{"formula": "NaPoSe₂(101) slab", "sg": "I4₁/amd", "case": "16.0 Å film", "xc": "EV93", "remark": "doubtful", "electronic DOS in a window of about ±0.2 eV centered on the Fermi energy [states/eV per atom]": 0.308}
{"formula": "HgKSe", "case": "(001) surface slab, about 7 Å thick (on the ordered crystal's own axes), with Cs for the outermost K", "xc": "PBEsol", "EA [eV]": 1.47}
{"formula": "Al₄CuNi(101̄0) slab", "sg": "P3̄m1", "case": "7.3 Å film", "xc": "MS0", "electronic DOS in a window of about ±0.2 eV centered on the Fermi energy [states/eV per atom]": 0.412}
{"formula": "yttrium lithium fluoride (LiYF₄)", "sg": "I4₁/a", "case": "(001) surface, 8.0 Å film", "xc": "PBEsol", "ionization potential (IP) [eV]": 8.78}
{"formula": "Co₂Ir", "sg": "P3̄m1", "case": "point defect Ni_Co (site 4 of 4), 12.5% Ni", "xc": "HSE06", "remark": "not the ground state; doubtful: the cells may be in different spin or electronic states, so their differences needn't come from the stated change", "electronic DOS in a window of about ±0.4 eV centered on the Fermi energy [states/eV per atom]": 0.467, "spin polarization near E_F [%]": -23.85, "maximum local spin moment [Bohr magnetons]": 2.334}
{"formula": "ZnCoIr₂", "sg": "P4mm", "xc": "LDA", "computed band-gap energy [eV]": 0.00}
{"formula": "CaCuBi", "sg": "P31m", "case": "neutral Bi-on-Ca antisite, 27-atom cell", "xc": "SOGGA11", "computed HOMO-LUMO energy gap ΔE_HL [eV]": 0.000}
{"formula": "Sn₂Ir₂Ce(100) slab", "sg": "P4/nmm", "case": "8.8 Å film", "xc": "r2SCAN", "net magnetic moment μ [μ_B/atom]": 0.00}
{"formula": "AuAgK₂S₂", "sg": "Amm2", "xc": "r2SCAN", "K_0 [GPa]": 31}
{"formula": "sulphotsumoite (Bi₃Te₂S)", "case": "point defect Cl_Te (6-fold site), 1 in 12", "xc": "rVV10", "substitutional energy [eV]": -0.83}
{"formula": "NiMgSi(010) slab", "sg": "Pnma", "case": "7.9 Å film", "xc": "r2SCAN", "surface energy γ [J/m^2]": 1.53}
{"formula": "Rh₇Sc₄Ge₆", "sg": "Im3̄m", "case": "point defect Hf_Sc, 1 in 8", "xc": "PET-OMat-S (machine-learned potential)", "substitutional energy [eV]": 0.32}
{"formula": "Rh₄InLiO₈", "sg": "F4̄3m", "case": "point defect Hᵢ⁰, 28-atom cell", "xc": "r2SCAN", "computed widest DOS gap near the Fermi level E_F [eV]": 0.764, "computed HOMO-LUMO energy gap ΔE_HL [eV]": 0.000}
{"formula": "CsHg2GaSe4", "sg": "I222", "case": "(001) surface, 9.1 Å film", "xc": "HSE06", "EA [eV]": 3.43}
{"formula": "Ta₅Zr₃C₈", "sg": "Cm", "case": "point defect V_Zr⁰ (site 3 of 3), 48-atom cell", "xc": "HISS", "electronic DOS in a window of about ±0.4 eV centered on the Fermi energy [states/eV per atom]": 0.194}
{"formula": "AuNiY", "sg": "P2₁/c", "xc": "MACE-MPA-0 (machine-learned potential)", "lowest zone-center optical phonon frequency (negative if imaginary) [cm⁻¹]": 57.41}
{"formula": "Zn₄NiMg₅(110) slab", "sg": "P4/mmm", "case": "6.7 Å film", "xc": "r2SCAN", "remark": "doubtful: the cells may differ in a second way, such as a distortion that only some of them made, so their differences needn't come from the stated change", "z_max − z_min of the slab's atomic positions [Å]": 4.786, "minimum atomic pair distance r_min [Å]": 2.502}
{"formula": "Ti2Fe3Pt4", "sg": "C2/m", "xc": "EAM (force field)", "volume per atom [A^3/atom]": 14.0}
{"formula": "Sc3Ag4Ge2", "sg": "P31m", "case": "neutral Ag interstitial, 27-atom cell", "xc": "HSEsol", "electronic DOS in a window of about ±0.4 eV centered on the Fermi energy [states/eV per atom]": 0.304}
{"formula": "TiAlNb2C4", "sg": "C2/m", "case": "(010) surface, 7.7 Å film", "xc": "r2SCAN", "workfunction [eV]": 4.20}
{"formula": "Ag8Sb", "sg": "I4/mmm", "case": "(110) surface, 12.3 Å film", "xc": "WC", "electronic DOS in a window of about ±0.2 eV centered on the Fermi energy [states/eV per atom]": 0.323}
{"formula": "Sn₂Au₂Pd", "sg": "C2/c", "xc": "rev-vdW-DF2", "remark": "doubtful", "electronic DOS in a window of about ±0.2 eV centered on the Fermi energy [states/eV per atom]": 0.354}
{"formula": "Cs₂I₃BrF₂", "sg": "I4mm", "xc": "r2SCAN", "hole eff. mass (directional harmonic avg.) [m0]": 1.488, "enthalpy of mixing ΔH_mix from the P4/mmm end members CsI₂F and CsBr₂F [meV per atom]": -24.39}
{"formula": "Mg2RhSi", "sg": "P63/mmc", "case": "(10-10) surface, 3.6 Å film", "xc": "HSE06", "remark": "doubtful: it includes the strain energy of another functional's geometry", "surface energy γ [J/m^2]": 1.44}